Simulation summary

crystal & symmetry & theory & calculated E_gap [eV] \\
\hline
KLaZn2Sb2O & P4/nmm & r2SCAN+rVV10 & 0.0 \\